Computed values

crystal	symmetry	method	shear modulus [GPa]	Young's modulus [GPa]	Poisson ratio	density [g/cm³]	hydrostatic bulk modulus [GPa]	universal anisotropy index
Ba2PtAs2	C2/m	r²SCAN+rVV10	28.4	72.6	0.28	7.21	54.6	0.21
La4RhTe2Se	P2/m	r²SCAN+rVV10	27.8	72.4	0.30	6.69	60.4	0.71
Li2(OH)Cl	Pnma	DFT-r2SCAN	10.0	26.3	0.31	1.50	23.4	1.9
Y3IrPt2In3	P-62m	DFT-r2SCAN	32.5	88.9	0.37	10.2	111	0.72
Zr6CrTe2	P-62m	DFT-r2SCAN	50.2	130	0.30	7.23	105	0.46
Tl3Sc2SbS6	C2/m	DFT-r2SCAN	29.7	75.1	0.26	5.82	53.1	0.70
GdTa3O9	Pnma	DFT-r2SCAN	109	272	0.25	9.14	183	0.37
RhPt2Zn5	I4/mmm	DFT-r2SCAN	65.2	173	0.33	12.2	166	0.81
CaY2SnN	P4/mmm	DFT-r2SCAN	62.9	151	0.20	5.24	83.0	0.05
MnRh2Ir	P4/mmm	DFT-r2SCAN	130	332	0.27	13.7	246	0.64
CaRhSbO6	P-31c	DFT-r2SCAN	43.5	115	0.33	5.10	98.1	1.5
CrNi8	I4/mmm	DFT-r2SCAN	105	267	0.27	8.96	198	1.0